{"compound": "HfC", "space_group": "Fm-3m, #225", "system": "interstitial Al atom (Al(i))", "method": "PBEsol on r2SCAN geometries", "remark": "not checked against measurements", "heat of solution of Al from bulk aluminum [eV]": 6.45}
{"compound": "amorphous In-Ga-Zn oxide (In:Ga:Zn = 10:1:1)", "system": "Zn atom (bonded to 4 O at 1.94 to 2.03 Å), defect-free, quenched sample 5", "method": "LAK on r2SCAN geometries", "remark": "such values missed their lab check; a learned potential made the glass", "⁶⁷Zn quadrupolar coupling constant C_Q [MHz]": 19.6}
{"compound": "gaseous GeH3(OiPr)", "system": "name: isopropoxygermane", "method": "binary-encounter-Bethe (BEB) theory on Hartree-Fock orbitals with an ωB97M-V threshold", "remark": "this method missed its lab check", "maximum total ionisation cross section by electron impact [Å²]": 13.6}
{"compound": "tetragonal rutile SnO2", "system": "Ga–Ta complex (GaSn–TaSn), in its lowest form at each charge", "method": "HSEsol", "remark": "not checked against measurements", "Ω_rel for q = +1 with E_F at the valence-band maximum [Å³]": -5.3, "trace of the relaxation volume tensor for q = +1, E_F at the CBM [Å³]": 3.2}
{"compound": "amorphous In-Ga-Zn oxide (In:Ga:Zn = 1:4:1)", "system": "Ga atom (bonded to 4 O; 3.04 Å from the defect) at interstitial H (charge +1; as a hydroxyl; nearest metals Ga at 2.4 Å, In at 2.7 Å, Ga at 3.0 Å, Zn at 3.1 Å and Ga at 3.4 Å)", "method": "DFT-r2SCAN", "remark": "such values missed their lab check; a learned potential made the glass", "⁷¹Ga quadrupolar coupling constant C_Q [MHz]": -16.1, "EFG asymmetry parameter η": 0.48}
{"compound": "amorphous InGaZnO_x (In/Ga/Zn molar ratio 2/1/3)", "system": "Zn atom (neighbours O at 1.93, 2.02 and 2.05 Å; H at 1.59 Å; nearest metal In at 2.82 Å; 1.59 Å from the defect) at an O vacancy holding two H (charge 0; as two H on metals; the missing O was bonded to 1 Ga and 3 Zn; nearest metals Zn at 1.9 Å, Zn at 2.0 Å, Zn at 2.5 Å, Ga at 3.2 Å and Zn at 3.3 Å)", "method": "HSE06 on r2SCAN geometries", "remark": "such values missed their lab check; a learned potential made the glass", "⁶⁷Zn quadrupolar coupling constant C_Q [MHz]": -28.8, "EFG asymmetry parameter η": 0.15}
{"compound": "bare amorphous HfO2", "system": "surface O atom (bonded to H and 2 Hf; donating an H bond to O; 0.2 Å above the adsorbate-free surface's top heavy atom) beside reacted H2O (split into OH (on Hf) and H (on O)), coverage 0.84 per nm²", "method": "HSE06 ΔSCF on r2SCAN+rVV10 geometries", "remark": "its lab check passed, but had no case like this; one small patch, and a learned potential made the glass; other products may be lower", "O 1s binding energy (referenced to the vacuum level of the adsorbate-free surface, calibrated to one measured line) [eV]": 537.02, "O 1s CLS relative to the substrate component [eV]": 1.40}
{"compound": "c-Si", "system": "Zn–Co complex (Zn(Si)–Co(i)), charge -1, spin 1, about C3v symmetry, nucleus: Si with 4 Si at 2.35 to 2.36 Å, 4.53 Å from the atom with the most spin, mean of 3 alike", "method": "DD-PBE0 on HSE06 geometries", "Voronoi spin population of the atom [electrons]": 0.006}
{"compound": "hydroxylated w-ZnO(0001) with a bridging OH coverage of 5.6 nm⁻²", "system": "surface O atom (bonded to H and Zn, and to C of the adsorbate; donating an H bond to O; 0.6 Å above the adsorbate-free surface's top heavy atom) beside intact adsorbed HCOOH, coverage 0.92 per nm²", "method": "r2SCAN ΔSCF on r2SCAN+rVV10 geometries", "remark": "the slab has an unscreened polarization field; at best metastable, as a reacted form is lower; a bond of the surface opens", "final-state contribution to the O 1s core-level shift relative to the substrate peak [eV]": 1.27}
{"compound": "polar orthorhombic (Pca21) Hf0.5Zr0.5O2 with uncompensated vacancies on 3.12% of the O sites", "system": "(001) film at -2% biaxial strain, one quasi-random Hf16Zr16O62 cell, single domain, axis 1 the long one and 3 along the polarization as counted from fluorite", "method": "DFT-PBEsol", "remark": "not checked against measurements", "piezoelectric stress coefficient e33 [C/m2]": -1.20, "piezoelectric stress coefficient e31 [C/m2]": -0.80, "piezoelectric stress coefficient e32 [C/m2]": -1.58, "piezoelectric stress coefficient e15 [C/m2]": -0.04, "piezoelectric stress coefficient e24 [C/m2]": 0.87}
{"compound": "alpha-quartz SiO2", "system": "N–F complex (N(O)–F(i)), net spin 1 μB at charge +1 and 0 μB at charge 0", "method": "DFT-HSE06", "remark": "from an extrapolated curve; such barriers missed their lab check, and real ones can be far lower", "ΔE_b for hole capture, q = 0 (classical, from potential energy curves along the configuration coordinate) [eV]": 0.02}
{"compound": "Al(CH3)Cp adsorbed on Al/Ru-terminated RuAl(110)", "method": "rev-vdW-DF2", "remark": "an adsorbate's ring lies on the surface, and has nearly left its metal; some starts fell apart, so it may be short-lived", "shortest Al–Ru bond length between adsorbate and surface [Å]": 2.53, "shortest bond between an Al atom of the adsorbate and an Al atom of the surface [Å]": 2.61, "shortest C–Ru bond length between adsorbate and surface [Å]": 2.23, "shortest C–Al bond length between adsorbate and surface [Å]": 2.27, "max. Al-C bond length (adsorbate) [Å]": 2.22, "longest C-C bond length in the adsorbate [Å]": 1.52}